First-principles data

r2SCAN+rVV10 run on amorphous Si3N4 with 4.3×10¹⁴ cm⁻² NH2 and 4.3×10¹⁴ cm⁻² NH, reaction CoCp(CO)2 → Co(C5H5)(CO)* + CO (CoCp(CO)2 = dicarbonyl(cyclopentadienyl)cobalt), 1.16 nm² surface unit cell (remark: its electronic state is in doubt; one patch of a glass that a learned potential made; the slab has a lower form) finished: QTAIM charge of the reacting N atom at the transition state = -1.89 e, QTAIM charge of the reacting Co atom at the transition state = 0.89 e, QTAIM charge of the reacting C atom at the transition state = 0.97 e